LAK predicts that the (010) surface of tantalum pentoxide (Ta2O5) in Cmmm (t_film = 6.5 Å) has a calculated energy gap of 2.62 eV. Experiment gives bulk Ta2O5 (phase not stated) a band gap of 4.1 eV (approximate value).